Relaxed structures from a DFT study of the etch step (*Br)(*O)(*OH)2AlBr2 → the surface without it + AlBr3(g) (AlBr3 leaving; once the site has reacted with 3 HBr) on bare amorphous Al2O3

They can include metastable forms, forms that only their symmetry keeps from distorting, and reference structures, such as a clean host or a free molecule. Many lattices were held, and may come from another functional. Learned potentials proposed many of the starting structures, and made any amorphous part.

A slab (36 Al, 1 Br, 7 H and 57 O atoms), relaxed in r2SCAN+rVV10 with the first 52 atoms held:
101
Lattice="10.3634 0 0 -0.0736 10.699 0 0 0 25" pbc="T T F"
H 0.559 4.656 6
H 9.607 0.713 6.199
H 5.632 10.403 6.731
O 0.467 5.129 6.829
O 9.748 10.666 6.761
H 9.216 6.821 7.071
O 5.081 10.394 7.52
H 5.85 3.325 7.611
H 1.074 0.032 7.696
O 8.667 6.339 7.703
O 9.895 2.857 7.856
O 7.309 9.059 7.923
O 7.394 1.112 8.008
O 5.21 2.731 8.013
O 2.407 3.369 8.13
Al 9.449 4.684 8.081
Al 1.776 5.05 8.104
O 2.843 6.349 8.106
Al 8.641 10.293 8.097
O 1.708 0.529 8.281
Al 1.059 2.227 8.485
Al 5.694 1.061 8.626
O 7.882 4.029 8.639
O 9.609 8.793 8.656
Al 8.473 2.212 8.85
Al 5.698 9.097 8.78
Al 8.071 7.672 8.858
O 3.776 9.044 9.201
Al 3.864 3.176 9.336
O 0.419 4.942 9.326
O 9.387 0.712 9.424
Al 3.141 7.388 9.432
O 4.031 1.361 9.509
O 6.329 7.542 9.528
Al 2.936 10.63 9.5
O 5.972 10.427 9.972
Al 6.879 4.149 10.114
O 0.801 2.328 10.245
O 5.134 4.168 10.174
Al 10.305 8.272 10.16
O 1.593 7.613 10.329
O 9.011 7.104 10.36
O 7.605 2.534 10.503
O 2.728 4.054 10.619
Al 0.226 0.58 10.739
O 4.096 6.629 10.674
Al 0.954 4.024 10.781
O 1.936 10.629 10.955
O 7.274 5.504 11.122
Al 5.875 6.843 11.183
O 9.971 9.604 11.252
Al 4.009 4.947 11.604
Al 5.923 10.071 11.679
Al 8.905 6.138 11.818
Al 8.097 1.789 11.967
Al 1.839 7.166 12.043
O 10.103 4.644 12.092
O 6.349 8.372 12.104
O 9.799 1.39 12.188
O 7.268 0.347 12.473
O 0.113 7.324 12.484
O 4.421 10.524 12.5
O 2.443 5.608 12.627
O 4.568 3.492 12.672
O 5.185 5.986 12.678
Al 2.576 10.34 12.693
O 2.562 8.493 12.908
Al 10.131 9.01 12.948
O 2.372 1.5 13.161
O 7.569 2.835 13.312
O 8.13 6.526 13.367
Al 0.654 1.324 13.495
O 0.822 10.296 13.538
Al 7.135 8.117 13.709
Al 3.522 2.611 13.807
Al 5.921 3.274 13.789
O 8.624 9.129 13.845
Al 10.218 4.485 13.899
Al 7.723 10.601 14.171
Al 4.888 0.002 14.278
O 0.07 2.761 14.29
Al 2.477 5.411 14.408
Al 5.139 6.145 14.403
O 5.033 1.791 14.457
O 6.257 9.749 14.524
Al 8.689 2.671 14.741
Al 2.658 8.406 14.732
O 2.981 3.857 14.83
O 6.134 4.683 14.849
O 0.791 5.586 14.838
O 3.366 9.984 14.843
Al 7.673 5.792 14.944
O 3.539 6.752 14.92
O 8.778 4.402 14.989
O 6.424 7.155 15.027
O 8.444 1.074 15.212
O 1.11 8.159 15.422
Al 0.311 6.803 16.07
O 8.848 6.752 16.072
H 8.418 7.461 16.564
Br 0.977 6.131 18.135

A slab (36 Al, 1 Br, 7 H and 57 O atoms), relaxed in r2SCAN+rVV10 with the first 52 atoms held:
101
Lattice="10.3634 0 0 -0.0736 10.699 0 0 0 25" pbc="T T F"
H 0.559 4.656 6
H 9.607 0.713 6.199
H 5.632 10.403 6.731
O 0.467 5.129 6.829
O 9.748 10.666 6.761
H 9.216 6.821 7.071
O 5.081 10.394 7.52
H 5.85 3.325 7.611
H 1.074 0.032 7.696
O 8.667 6.339 7.703
O 9.895 2.857 7.856
O 7.309 9.059 7.923
O 7.394 1.112 8.008
O 5.21 2.731 8.013
O 2.407 3.369 8.13
Al 9.449 4.684 8.081
Al 1.776 5.05 8.104
O 2.843 6.349 8.106
Al 8.641 10.293 8.097
O 1.708 0.529 8.281
Al 1.059 2.227 8.485
Al 5.694 1.061 8.626
O 7.882 4.029 8.639
O 9.609 8.793 8.656
Al 8.473 2.212 8.85
Al 5.698 9.097 8.78
Al 8.071 7.672 8.858
O 3.776 9.044 9.201
Al 3.864 3.176 9.336
O 0.419 4.942 9.326
O 9.387 0.712 9.424
Al 3.141 7.388 9.432
O 4.031 1.361 9.509
O 6.329 7.542 9.528
Al 2.936 10.63 9.5
O 5.972 10.427 9.972
Al 6.879 4.149 10.114
O 0.801 2.328 10.245
O 5.134 4.168 10.174
Al 10.305 8.272 10.16
O 1.593 7.613 10.329
O 9.011 7.104 10.36
O 7.605 2.534 10.503
O 2.728 4.054 10.619
Al 0.226 0.58 10.739
O 4.096 6.629 10.674
Al 0.954 4.024 10.781
O 1.936 10.629 10.955
O 7.274 5.504 11.122
Al 5.875 6.843 11.183
O 9.971 9.604 11.252
Al 4.009 4.947 11.604
Al 5.887 10.117 11.675
Al 8.964 6.044 11.773
Al 8.097 1.836 11.998
O 10.148 4.61 12.004
Al 1.825 7.171 12.044
O 6.288 8.396 12.139
O 9.778 1.383 12.173
O 7.247 0.375 12.481
O 0.092 7.326 12.466
O 4.399 10.542 12.54
O 2.455 5.629 12.625
O 4.587 3.476 12.679
O 5.206 5.963 12.658
Al 2.525 10.364 12.687
O 2.536 8.523 12.899
Al 10.115 9.001 12.958
O 2.349 1.51 13.202
O 7.589 2.813 13.416
Al 0.604 1.389 13.505
O 8.533 5.837 13.495
O 0.77 10.336 13.536
Al 3.505 2.638 13.815
Al 5.92 3.256 13.834
Al 6.898 8.339 13.805
O 8.538 9.051 13.794
Al 9.905 4.642 13.88
Al 7.78 10.627 14.138
O -0.003 2.878 14.202
Al 4.837 0.039 14.32
Al 2.384 5.392 14.398
Al 5.092 6.072 14.378
O 5.003 1.802 14.501
O 6.261 9.845 14.59
Al 2.633 8.387 14.719
O 3.024 3.896 14.844
O 0.704 5.553 14.835
Al 8.731 2.636 14.884
O 6.075 4.655 14.902
O 3.508 6.738 14.896
O 6.471 7.073 14.877
O 3.386 9.932 14.917
Al 7.669 5.661 15.047
O 8.623 0.98 15.204
O 1.038 8.155 15.308
O 8.696 4.258 15.421
Al 0.263 6.811 16.026
O 8.803 6.785 16.076
H 8.39 7.478 16.6
Br 1.015 6.287 18.107

A slab (36 Al, 2 Br, 8 H and 57 O atoms), relaxed in r2SCAN+rVV10 with the first 52 atoms held:
103
Lattice="10.3634 0 0 -0.0736 10.699 0 0 0 25" pbc="T T F"
H 0.559 4.656 6
H 9.607 0.713 6.199
H 5.632 10.403 6.731
O 0.467 5.129 6.829
O 9.748 10.666 6.761
H 9.216 6.821 7.071
O 5.081 10.394 7.52
H 5.85 3.325 7.611
H 1.074 0.032 7.696
O 8.667 6.339 7.703
O 9.895 2.857 7.856
O 7.309 9.059 7.923
O 7.394 1.112 8.008
O 5.21 2.731 8.013
O 2.407 3.369 8.13
Al 9.449 4.684 8.081
Al 1.776 5.05 8.104
O 2.843 6.349 8.106
Al 8.641 10.293 8.097
O 1.708 0.529 8.281
Al 1.059 2.227 8.485
Al 5.694 1.061 8.626
O 7.882 4.029 8.639
O 9.609 8.793 8.656
Al 8.473 2.212 8.85
Al 5.698 9.097 8.78
Al 8.071 7.672 8.858
O 3.776 9.044 9.201
Al 3.864 3.176 9.336
O 0.419 4.942 9.326
O 9.387 0.712 9.424
Al 3.141 7.388 9.432
O 4.031 1.361 9.509
O 6.329 7.542 9.528
Al 2.936 10.63 9.5
O 5.972 10.427 9.972
Al 6.879 4.149 10.114
O 0.801 2.328 10.245
O 5.134 4.168 10.174
Al 10.305 8.272 10.16
O 1.593 7.613 10.329
O 9.011 7.104 10.36
O 7.605 2.534 10.503
O 2.728 4.054 10.619
Al 0.226 0.58 10.739
O 4.096 6.629 10.674
Al 0.954 4.024 10.781
O 1.936 10.629 10.955
O 7.274 5.504 11.122
Al 5.875 6.843 11.183
O 9.971 9.604 11.252
Al 4.009 4.947 11.604
Al 5.887 10.125 11.679
Al 8.961 6.054 11.772
Al 8.095 1.838 12.004
O 10.138 4.607 11.996
Al 1.821 7.177 12.04
O 6.286 8.399 12.133
O 9.777 1.382 12.169
O 7.241 0.382 12.496
O 0.09 7.318 12.463
O 4.395 10.55 12.539
O 2.439 5.635 12.632
O 4.586 3.479 12.681
O 5.202 5.96 12.657
Al 2.524 10.369 12.693
O 2.533 8.525 12.891
Al 10.112 8.996 12.961
O 2.342 1.522 13.217
O 7.596 2.839 13.411
Al 0.595 1.383 13.506
O 8.537 5.847 13.497
O 0.767 10.335 13.534
Al 3.51 2.645 13.826
Al 5.924 3.266 13.838
Al 9.86 4.612 13.842
Al 6.893 8.348 13.798
O 8.533 9.059 13.792
O 10.336 2.86 14.204
Al 7.767 10.626 14.166
Al 4.829 0.043 14.322
Al 2.433 5.416 14.399
Al 5.113 6.069 14.378
O 5.006 1.806 14.502
O 6.244 9.839 14.588
Al 2.628 8.384 14.708
O 0.731 5.419 14.836
Al 8.712 2.645 14.904
O 3.078 3.925 14.86
O 6.101 4.662 14.908
O 3.531 6.759 14.891
O 6.471 7.082 14.865
O 3.364 9.941 14.901
Al 7.7 5.694 15.072
O 8.569 1.002 15.227
O 1.023 8.103 15.248
O 8.723 4.278 15.422
H 0.626 5.205 15.795
O 8.695 6.871 16.15
Al -0.026 7.657 16.527
H 8.097 7.496 16.589
Br 9.498 9.455 17.684
Br 1.024 6.07 17.872

A slab (36 Al, 2 Br, 8 H and 57 O atoms), relaxed in r2SCAN+rVV10 with the first 52 atoms held:
103
Lattice="10.3634 0 0 -0.0736 10.699 0 0 0 25" pbc="T T F"
H 0.559 4.656 6
H 9.607 0.713 6.199
H 5.632 10.403 6.731
O 0.467 5.129 6.829
O 9.748 10.666 6.761
H 9.216 6.821 7.071
O 5.081 10.394 7.52
H 5.85 3.325 7.611
H 1.074 0.032 7.696
O 8.667 6.339 7.703
O 9.895 2.857 7.856
O 7.309 9.059 7.923
O 7.394 1.112 8.008
O 5.21 2.731 8.013
O 2.407 3.369 8.13
Al 9.449 4.684 8.081
Al 1.776 5.05 8.104
O 2.843 6.349 8.106
Al 8.641 10.293 8.097
O 1.708 0.529 8.281
Al 1.059 2.227 8.485
Al 5.694 1.061 8.626
O 7.882 4.029 8.639
O 9.609 8.793 8.656
Al 8.473 2.212 8.85
Al 5.698 9.097 8.78
Al 8.071 7.672 8.858
O 3.776 9.044 9.201
Al 3.864 3.176 9.336
O 0.419 4.942 9.326
O 9.387 0.712 9.424
Al 3.141 7.388 9.432
O 4.031 1.361 9.509
O 6.329 7.542 9.528
Al 2.936 10.63 9.5
O 5.972 10.427 9.972
Al 6.879 4.149 10.114
O 0.801 2.328 10.245
O 5.134 4.168 10.174
Al 10.305 8.272 10.16
O 1.593 7.613 10.329
O 9.011 7.104 10.36
O 7.605 2.534 10.503
O 2.728 4.054 10.619
Al 0.226 0.58 10.739
O 4.096 6.629 10.674
Al 0.954 4.024 10.781
O 1.936 10.629 10.955
O 7.274 5.504 11.122
Al 5.875 6.843 11.183
O 9.971 9.604 11.252
Al 4.009 4.947 11.604
Al 5.869 10.122 11.68
Al 8.958 6.051 11.763
Al 8.098 1.819 11.988
O 10.144 4.64 11.975
Al 1.849 7.176 12.04
O 9.777 1.379 12.162
O 6.259 8.401 12.154
O 7.269 0.345 12.453
O 0.114 7.294 12.456
O 2.45 5.628 12.643
O 4.391 10.56 12.569
O 4.549 3.462 12.694
O 5.205 5.949 12.654
Al 2.498 10.386 12.691
O 2.554 8.527 12.902
Al 10.137 8.959 12.947
O 2.28 1.487 13.301
O 7.554 2.778 13.426
O 8.556 5.845 13.504
O 0.776 10.289 13.52
Al 0.478 1.324 13.614
Al 3.467 2.621 13.847
Al 9.928 4.682 13.825
Al 6.888 8.367 13.818
O 8.557 8.991 13.773
Al 5.887 3.253 13.852
O 0.031 2.97 14.12
Al 7.878 10.601 14.081
Al 4.851 0.036 14.352
Al 2.46 5.402 14.409
Al 5.123 6.082 14.375
O 4.986 1.802 14.529
O 6.333 9.912 14.601
Al 2.63 8.382 14.722
Al 8.778 2.667 14.797
O 9.028 0.969 14.855
O 3.078 3.911 14.892
O 6.094 4.663 14.899
O 0.767 5.478 14.863
O 3.538 6.753 14.901
O 6.493 7.08 14.858
O 3.445 9.88 14.983
Al 7.693 5.677 15.062
O 1.002 8.146 15.238
O 8.697 4.24 15.444
H 0.633 5.326 15.823
O 8.771 6.69 16.233
Al 10.238 7.818 16.482
H 8.935 6.091 16.982
Br 9.315 9.653 17.472
Br 0.925 6.33 17.985

A slab (36 Al, 2 Br, 8 H and 57 O atoms), relaxed in r2SCAN+rVV10 with the first 52 atoms held:
103
Lattice="10.3634 0 0 -0.0736 10.699 0 0 0 25" pbc="T T F"
H 0.559 4.656 6
H 9.607 0.713 6.199
H 5.632 10.403 6.731
O 0.467 5.129 6.829
O 9.748 10.666 6.761
H 9.216 6.821 7.071
O 5.081 10.394 7.52
H 5.85 3.325 7.611
H 1.074 0.032 7.696
O 8.667 6.339 7.703
O 9.895 2.857 7.856
O 7.309 9.059 7.923
O 7.394 1.112 8.008
O 5.21 2.731 8.013
O 2.407 3.369 8.13
Al 9.449 4.684 8.081
Al 1.776 5.05 8.104
O 2.843 6.349 8.106
Al 8.641 10.293 8.097
O 1.708 0.529 8.281
Al 1.059 2.227 8.485
Al 5.694 1.061 8.626
O 7.882 4.029 8.639
O 9.609 8.793 8.656
Al 8.473 2.212 8.85
Al 5.698 9.097 8.78
Al 8.071 7.672 8.858
O 3.776 9.044 9.201
Al 3.864 3.176 9.336
O 0.419 4.942 9.326
O 9.387 0.712 9.424
Al 3.141 7.388 9.432
O 4.031 1.361 9.509
O 6.329 7.542 9.528
Al 2.936 10.63 9.5
O 5.972 10.427 9.972
Al 6.879 4.149 10.114
O 0.801 2.328 10.245
O 5.134 4.168 10.174
Al 10.305 8.272 10.16
O 1.593 7.613 10.329
O 9.011 7.104 10.36
O 7.605 2.534 10.503
O 2.728 4.054 10.619
Al 0.226 0.58 10.739
O 4.096 6.629 10.674
Al 0.954 4.024 10.781
O 1.936 10.629 10.955
O 7.274 5.504 11.122
Al 5.875 6.843 11.183
O 9.971 9.604 11.252
Al 4.009 4.947 11.604
Al 5.857 10.141 11.671
Al 8.948 6.054 11.761
O 10.134 4.625 11.903
Al 8.08 1.865 12.005
Al 1.808 7.157 12.032
O 9.759 1.46 12.168
O 6.237 8.414 12.16
O 0.043 7.194 12.433
O 7.232 0.402 12.462
O 4.372 10.581 12.537
O 5.205 5.945 12.641
O 4.532 3.476 12.689
O 2.407 5.6 12.65
Al 2.459 10.41 12.717
O 2.426 8.542 12.9
Al 10.244 8.861 13.176
O 2.223 1.593 13.265
O 7.529 2.845 13.458
O 0.737 10.393 13.526
Al 0.448 1.411 13.606
O 8.607 5.622 13.586
Al 10.189 4.784 13.668
Al 3.443 2.655 13.843
Al 6.87 8.41 13.82
O 8.529 9.021 13.765
Al 5.847 3.274 13.856
Al 7.872 10.633 14.053
O 10.313 3.088 14.198
Al 4.814 0.061 14.308
Al 5.082 6.121 14.349
Al 2.448 5.425 14.441
O 4.953 1.822 14.524
O 6.302 9.947 14.602
Al 8.709 2.734 14.824
O 3.504 6.808 14.835
O 6.481 7.087 14.824
O 0.678 8.168 14.813
Al 2.476 8.444 14.774
O 3.305 9.984 14.835
O 8.962 1.029 14.894
O 3.081 3.938 14.904
O 6.05 4.693 14.889
O 0.773 5.579 14.901
Al 7.638 5.665 15.071
O 8.362 4.101 15.889
Al 0.26 6.905 16.013
O 8.765 6.814 16.057
H 9.022 4.309 16.631
H 8.553 6.792 17.004
Br 2.031 7.971 17.341
Br 0.006 5.226 17.962

A slab (36 Al, 3 Br, 9 H and 57 O atoms), relaxed in r2SCAN+rVV10 with the first 52 atoms held:
105
Lattice="10.3634 0 0 -0.0736 10.699 0 0 0 25" pbc="T T F"
H 0.559 4.656 6
H 9.607 0.713 6.199
H 5.632 10.403 6.731
O 0.467 5.129 6.829
O 9.748 10.666 6.761
H 9.216 6.821 7.071
O 5.081 10.394 7.52
H 5.85 3.325 7.611
H 1.074 0.032 7.696
O 8.667 6.339 7.703
O 9.895 2.857 7.856
O 7.309 9.059 7.923
O 7.394 1.112 8.008
O 5.21 2.731 8.013
O 2.407 3.369 8.13
Al 9.449 4.684 8.081
Al 1.776 5.05 8.104
O 2.843 6.349 8.106
Al 8.641 10.293 8.097
O 1.708 0.529 8.281
Al 1.059 2.227 8.485
Al 5.694 1.061 8.626
O 7.882 4.029 8.639
O 9.609 8.793 8.656
Al 8.473 2.212 8.85
Al 5.698 9.097 8.78
Al 8.071 7.672 8.858
O 3.776 9.044 9.201
Al 3.864 3.176 9.336
O 0.419 4.942 9.326
O 9.387 0.712 9.424
Al 3.141 7.388 9.432
O 4.031 1.361 9.509
O 6.329 7.542 9.528
Al 2.936 10.63 9.5
O 5.972 10.427 9.972
Al 6.879 4.149 10.114
O 0.801 2.328 10.245
O 5.134 4.168 10.174
Al 10.305 8.272 10.16
O 1.593 7.613 10.329
O 9.011 7.104 10.36
O 7.605 2.534 10.503
O 2.728 4.054 10.619
Al 0.226 0.58 10.739
O 4.096 6.629 10.674
Al 0.954 4.024 10.781
O 1.936 10.629 10.955
O 7.274 5.504 11.122
Al 5.875 6.843 11.183
O 9.971 9.604 11.252
Al 4.009 4.947 11.604
Al 5.941 10.067 11.658
Al 8.931 6.061 11.821
Al 8.083 1.814 11.993
O 10.174 4.621 11.966
O 9.777 1.449 12.15
Al 1.707 7.191 12.08
O 6.318 8.356 12.129
O 7.245 0.355 12.488
O 10.303 7.176 12.507
O 4.412 10.427 12.477
O 5.2 5.949 12.639
Al 2.588 10.367 12.632
O 4.514 3.482 12.691
O 2.496 5.72 12.696
O 1.891 8.749 12.8
O 2.236 1.511 13.02
Al 10.295 8.93 13.128
O 7.557 2.793 13.401
Al 0.534 1.564 13.498
Al 3.43 2.542 13.738
Al 10.09 4.71 13.746
O 8.544 5.523 13.731
Al 5.877 3.16 13.784
Al 6.925 8.305 13.8
O 8.534 9.02 13.769
O 0.442 10.579 13.931
Al 7.769 10.57 14.153
O 10.195 3.001 14.263
Al 5.261 5.949 14.339
Al 4.697 10.669 14.266
O 4.934 1.73 14.411
Al 2.414 5.282 14.421
O 6.19 9.783 14.558
O 3.064 10.212 14.612
O 2.674 3.655 14.75
O 6.088 4.51 14.846
O 0.757 5.623 14.84
O 6.559 6.996 14.813
Al 8.589 2.617 14.907
O 0.586 8.403 15.044
O 3.703 6.316 15.13
O 8.433 0.986 15.257
Al 1.451 9.901 15.274
Al 7.621 5.579 15.381
Al 0.285 6.961 15.911
O 8.373 3.949 16.015
H 3.693 6.427 16.1
O 8.935 6.651 16.218
H 8.012 3.873 16.916
H 8.558 6.826 17.1
Br 1.262 0.386 17.183
Br 6.485 5.704 17.686
Br 1.654 6.821 17.742

A slab (36 Al, 3 Br, 9 H and 57 O atoms), relaxed in r2SCAN+rVV10 with the first 52 atoms held:
105
Lattice="10.3634 0 0 -0.0736 10.699 0 0 0 25" pbc="T T F"
H 0.559 4.656 6
H 9.607 0.713 6.199
H 5.632 10.403 6.731
O 0.467 5.129 6.829
O 9.748 10.666 6.761
H 9.216 6.821 7.071
O 5.081 10.394 7.52
H 5.85 3.325 7.611
H 1.074 0.032 7.696
O 8.667 6.339 7.703
O 9.895 2.857 7.856
O 7.309 9.059 7.923
O 7.394 1.112 8.008
O 5.21 2.731 8.013
O 2.407 3.369 8.13
Al 9.449 4.684 8.081
Al 1.776 5.05 8.104
O 2.843 6.349 8.106
Al 8.641 10.293 8.097
O 1.708 0.529 8.281
Al 1.059 2.227 8.485
Al 5.694 1.061 8.626
O 7.882 4.029 8.639
O 9.609 8.793 8.656
Al 8.473 2.212 8.85
Al 5.698 9.097 8.78
Al 8.071 7.672 8.858
O 3.776 9.044 9.201
Al 3.864 3.176 9.336
O 0.419 4.942 9.326
O 9.387 0.712 9.424
Al 3.141 7.388 9.432
O 4.031 1.361 9.509
O 6.329 7.542 9.528
Al 2.936 10.63 9.5
O 5.972 10.427 9.972
Al 6.879 4.149 10.114
O 0.801 2.328 10.245
O 5.134 4.168 10.174
Al 10.305 8.272 10.16
O 1.593 7.613 10.329
O 9.011 7.104 10.36
O 7.605 2.534 10.503
O 2.728 4.054 10.619
Al 0.226 0.58 10.739
O 4.096 6.629 10.674
Al 0.954 4.024 10.781
O 1.936 10.629 10.955
O 7.274 5.504 11.122
Al 5.875 6.843 11.183
O 9.971 9.604 11.252
Al 4.009 4.947 11.604
Al 5.868 10.131 11.669
Al 8.922 6.035 11.768
O 10.162 4.679 11.901
Al 8.087 1.846 11.996
Al 1.82 7.18 12.082
O 9.764 1.419 12.169
O 6.254 8.404 12.158
O 7.273 0.366 12.442
O 0.041 7.295 12.502
O 4.408 10.589 12.519
O 2.389 5.593 12.639
O 5.224 5.922 12.628
O 4.488 3.476 12.703
Al 2.471 10.35 12.84
Al 10.065 8.993 12.914
O 2.508 8.461 13.038
O 2.157 1.543 13.253
O 7.511 2.794 13.456
O 8.586 5.559 13.564
O 0.669 10.284 13.589
Al 0.409 1.353 13.651
Al 10.204 4.808 13.68
Al 3.376 2.624 13.83
Al 5.822 3.24 13.841
Al 6.845 8.403 13.834
O 8.514 9.017 13.783
Al 7.858 10.639 14.069
O 10.309 3.102 14.171
Al 4.816 0.097 14.307
Al 5.132 6.055 14.343
Al 2.406 5.409 14.441
O 4.922 1.838 14.527
O 6.296 9.961 14.582
O 3.174 10.169 14.641
O 9.026 1.02 14.838
Al 8.719 2.725 14.799
O 0.732 5.769 14.838
O 3.571 6.664 14.839
O 6.526 7.038 14.789
O 2.895 3.863 14.879
O 6.069 4.633 14.886
Al 2.942 8.419 14.946
Al 7.648 5.606 15.076
O 1.302 8.111 15.695
O 8.371 4.035 15.915
O 8.773 6.627 16.064
H 1.11 8.841 16.32
Al 0.225 6.755 16.368
H 9.058 4.222 16.606
H 8.404 7.27 16.698
Br 4.322 8.666 16.94
Br 0.651 4.933 17.78
Br 9.949 8.455 18.062

A slab (36 Al, 3 Br, 9 H and 57 O atoms), relaxed in r2SCAN+rVV10 with the first 52 atoms held:
105
Lattice="10.3634 0 0 -0.0736 10.699 0 0 0 25" pbc="T T F"
H 0.559 4.656 6
H 9.607 0.713 6.199
H 5.632 10.403 6.731
O 0.467 5.129 6.829
O 9.748 10.666 6.761
H 9.216 6.821 7.071
O 5.081 10.394 7.52
H 5.85 3.325 7.611
H 1.074 0.032 7.696
O 8.667 6.339 7.703
O 9.895 2.857 7.856
O 7.309 9.059 7.923
O 7.394 1.112 8.008
O 5.21 2.731 8.013
O 2.407 3.369 8.13
Al 9.449 4.684 8.081
Al 1.776 5.05 8.104
O 2.843 6.349 8.106
Al 8.641 10.293 8.097
O 1.708 0.529 8.281
Al 1.059 2.227 8.485
Al 5.694 1.061 8.626
O 7.882 4.029 8.639
O 9.609 8.793 8.656
Al 8.473 2.212 8.85
Al 5.698 9.097 8.78
Al 8.071 7.672 8.858
O 3.776 9.044 9.201
Al 3.864 3.176 9.336
O 0.419 4.942 9.326
O 9.387 0.712 9.424
Al 3.141 7.388 9.432
O 4.031 1.361 9.509
O 6.329 7.542 9.528
Al 2.936 10.63 9.5
O 5.972 10.427 9.972
Al 6.879 4.149 10.114
O 0.801 2.328 10.245
O 5.134 4.168 10.174
Al 10.305 8.272 10.16
O 1.593 7.613 10.329
O 9.011 7.104 10.36
O 7.605 2.534 10.503
O 2.728 4.054 10.619
Al 0.226 0.58 10.739
O 4.096 6.629 10.674
Al 0.954 4.024 10.781
O 1.936 10.629 10.955
O 7.274 5.504 11.122
Al 5.875 6.843 11.183
O 9.971 9.604 11.252
Al 4.009 4.947 11.604
Al 5.862 10.144 11.674
Al 8.93 6.036 11.761
O 10.172 4.678 11.907
Al 8.082 1.862 12.007
Al 1.811 7.157 12.05
O 9.765 1.459 12.156
O 6.242 8.417 12.158
O 7.241 0.397 12.472
O 0.043 7.245 12.47
O 4.378 10.58 12.539
O 5.227 5.923 12.615
O 4.507 3.478 12.705
O 2.396 5.595 12.662
Al 2.461 10.401 12.76
O 2.42 8.521 12.955
Al 10.164 8.951 12.997
O 2.209 1.569 13.296
O 7.525 2.831 13.459
O 0.711 10.378 13.521
Al 0.419 1.419 13.631
O 8.587 5.585 13.555
Al 10.227 4.878 13.69
O 8.532 9.045 13.747
Al 6.876 8.42 13.819
Al 3.416 2.659 13.865
Al 5.841 3.26 13.852
Al 7.882 10.653 14.089
O -0.019 3.157 14.17
Al 4.826 0.078 14.31
Al 5.119 6.099 14.318
O 4.942 1.83 14.532
Al 2.438 5.439 14.475
O 6.311 9.96 14.613
O 9.057 1.068 14.806
Al 8.748 2.778 14.796
O 3.562 6.788 14.76
O 6.491 7.083 14.798
Al 2.617 8.402 14.834
O 3.302 10.009 14.81
O 3.013 3.926 14.923
O 6.052 4.676 14.877
O 0.777 5.769 14.905
O 0.709 8.301 14.995
Al 7.639 5.636 15.067
H 0.431 9.089 15.518
O 8.366 4.083 15.896
O 8.746 6.707 15.984
Al 0.198 6.94 16.305
H 8.371 7.458 16.492
H 9.015 4.311 16.639
Br 2.455 7.794 17.275
Br 9.507 9.094 17.463
Br 0.144 5.156 17.939

A slab (36 Al, 3 Br, 9 H and 57 O atoms), relaxed in r2SCAN+rVV10 with the first 52 atoms held:
105
Lattice="10.3634 0 0 -0.0736 10.699 0 0 0 27.5" pbc="T T F"
H 0.559 4.656 6
H 9.607 0.713 6.199
H 5.632 10.403 6.731
O 0.467 5.129 6.829
O 9.748 10.666 6.761
H 9.216 6.821 7.071
O 5.081 10.394 7.52
H 5.85 3.325 7.611
H 1.074 0.032 7.696
O 8.667 6.339 7.703
O 9.895 2.857 7.856
O 7.309 9.059 7.923
O 7.394 1.112 8.008
O 5.21 2.731 8.013
O 2.407 3.369 8.13
Al 9.449 4.684 8.081
Al 1.776 5.05 8.104
O 2.843 6.349 8.106
Al 8.641 10.293 8.097
O 1.708 0.529 8.281
Al 1.059 2.227 8.485
Al 5.694 1.061 8.626
O 7.882 4.029 8.639
O 9.609 8.793 8.656
Al 8.473 2.212 8.85
Al 5.698 9.097 8.78
Al 8.071 7.672 8.858
O 3.776 9.044 9.201
Al 3.864 3.176 9.336
O 0.419 4.942 9.326
O 9.387 0.712 9.424
Al 3.141 7.388 9.432
O 4.031 1.361 9.509
O 6.329 7.542 9.528
Al 2.936 10.63 9.5
O 5.972 10.427 9.972
Al 6.879 4.149 10.114
O 0.801 2.328 10.245
O 5.134 4.168 10.174
Al 10.305 8.272 10.16
O 1.593 7.613 10.329
O 9.011 7.104 10.36
O 7.605 2.534 10.503
O 2.728 4.054 10.619
Al 0.226 0.58 10.739
O 4.096 6.629 10.674
Al 0.954 4.024 10.781
O 1.936 10.629 10.955
O 7.274 5.504 11.122
Al 5.875 6.843 11.183
O 9.971 9.604 11.252
Al 4.009 4.947 11.604
Al 5.86 10.143 11.674
Al 8.93 6.036 11.761
O 10.171 4.678 11.907
Al 8.082 1.862 12.006
Al 1.809 7.156 12.05
O 9.764 1.459 12.157
O 6.241 8.417 12.159
O 7.24 0.396 12.47
O 0.041 7.245 12.471
O 4.377 10.578 12.54
O 5.228 5.921 12.612
O 4.506 3.476 12.704
O 2.394 5.594 12.662
Al 2.46 10.401 12.762
O 2.416 8.521 12.955
Al 10.163 8.951 12.998
O 2.208 1.569 13.297
O 7.523 2.829 13.457
O 0.709 10.379 13.524
Al 0.418 1.42 13.632
O 8.587 5.584 13.555
Al 10.227 4.877 13.689
O 8.532 9.046 13.749
Al 6.874 8.421 13.82
Al 3.415 2.658 13.865
Al 5.839 3.259 13.851
Al 7.878 10.654 14.085
O -0.022 3.156 14.172
Al 4.824 0.079 14.311
Al 5.118 6.099 14.313
O 4.94 1.83 14.535
Al 2.435 5.439 14.476
O 6.31 9.961 14.612
O 9.053 1.067 14.809
Al 8.744 2.777 14.795
O 3.561 6.787 14.753
O 6.49 7.082 14.796
Al 2.616 8.4 14.833
O 3.298 10.01 14.808
O 3.012 3.926 14.921
O 6.049 4.676 14.875
O 0.774 5.769 14.906
O 0.71 8.302 15.003
Al 7.638 5.634 15.066
H 0.439 9.092 15.524
O 8.359 4.08 15.897
O 8.743 6.703 15.987
Al 0.196 6.939 16.316
H 8.364 7.44 16.511
H 9.011 4.306 16.637
Br 2.474 7.78 17.273
Br 9.537 9.047 17.509
Br 0.144 5.145 17.939
